Simulation summary

Compound  Symmetry  Theory  ΔEf [eV per atom]
Sc4C2SI  R-3m  r2SCAN  -1.23
RbTi4TaO2N4  P63/mmc  r²SCAN+rVV10  -2.10